Simulation summary

At the DFT-r2SCAN level, NiCo$_{5}$ (C2/m) shows a N(E$_{F}$) of 0.86 per eV per atom.
At the r2SCAN+SOC level, CrLiRb$_{2}$Cl$_{6}$ (P-3m1) shows an anisotropy constant K of 0.0030 MJ/m³ and an E$_{MAE}$ of 0.0045 meV per magnetic atom.
At the r2SCAN+rVV10 level, Sr$_{4}$AsPBr$_{2}$ (P2/m) shows an effective mass of electrons of 0.45 m₀.
According to DFT-HSE06, Cu$_{2}$Ba$_{2}$SbO$_{6}$ (C2/m) has a highest Cu on-site moment magnitude within atom-centered spheres of 0.35 Bohr magnetons.
According to DFT-r2SCAN, Hf2RuB2 (P4/mbm) has a Ru quadrupolar coupling constant C$_{Q}$ (absolute value) of 109 MHz, a maximum ruthenium nuclear quadrupole resonance (NQR) frequency of 32.7 MHz, a B-site V$_{zz}$ of -0.29 ×10²¹ V/m², an asymmetry parameter of the electric field gradient at B of 0.58, a B quadrupolar coupling constant C$_{Q}$ (absolute value) of 0.281 MHz and a maximum boron nuclear quadrupole resonance (NQR) frequency of 0.148 MHz.
At the r2SCAN+U level, Ag2Pb2NpO6 (C2/m) shows a J$_{s}$ of 0.053 T.
At the DFT-r2SCAN level, FeYGe$_{3}$ (Cmcm) shows a Fermi-level DOS projected onto Y 4d orbitals (per eV per Y atom) of 0.25, a Fermi-level DOS projected onto Fe 3d orbitals (per eV per Fe atom) of 0.58, a Fermi-level DOS projected onto Ge 4s orbitals (per eV per Ge atom) of 0.042 and a Fermi-level DOS projected onto Ge 4p orbitals (per eV per Ge atom) of 0.16.
According to DFT-r2SCAN, ZnNiCoHf (F-43m) has a DOS at the Fermi level (SOC included) of 0.37 per eV per atom and a cohesive energy including spin-orbit coupling of 4.53 eV per atom.
According to DFT-r2SCAN, Al$_{4}$Ca (I4/mmm) has a V/N of 21.0 A^3/atom.
According to DFT-r2SCAN, Sc4Zr5 (I4/mmm) has an average imaginary part of the interband relative permittivity (800–2500 nm) of 45.
According to r2SCAN+rVV10, InGeTe$_{3}$ (P2$_{1}$/m) (remark: elastically unstable) has an elastic tensor component C$_{46}$ of -4.4 GPa.
At the DFT-r2SCAN level, NpLi$_{4}$S$_{5}$ (I4/m) shows a magnetic moment of 0.00 μB/atom.
At the DFT-r2SCAN level, Zn$_{2}$Au$_{2}$ZrSc (P-3m1) shows a DOS at the Fermi level (SOC included) of 0.53 per eV per atom.
According to DFT-r2SCAN, PdNbP$_{2}$ (Pnma) has a Nb-site V$_{zz}$ of 1.79 ×10²¹ V/m², an asymmetry parameter of the electric field gradient at Nb of 0.73, a Nb quadrupolar coupling constant C$_{Q}$ (absolute value) of 13.9 MHz and a maximum niobium nuclear quadrupole resonance (NQR) frequency of 2.21 MHz.
According to r2SCAN+rVV10, C$_{20}$H$_{20}$Cl$_{4}$I$_{2}$N$_{4}$ (P-1) has an elastic tensor component C$_{24}$ of 6.8 GPa, an elastic tensor component C$_{25}$ of 2.6 GPa, an elastic tensor component C$_{26}$ of 3.0 GPa, an elastic tensor component C$_{34}$ of 2.1 GPa, an elastic tensor component C$_{35}$ of -3.8 GPa and an elastic tensor component C$_{36}$ of 1.9 GPa.
At the r2SCAN+rVV10 level, SnTl$_{2}$TeSe (P2$_{1}$/m) shows a Bader partial charge averaged over Tl sites of 0.45 e, a Bader partial charge averaged over Sn sites of 0.61 e, a Bader partial charge averaged over Te sites of -0.66 e and a Bader partial charge averaged over Se sites of -0.84 e.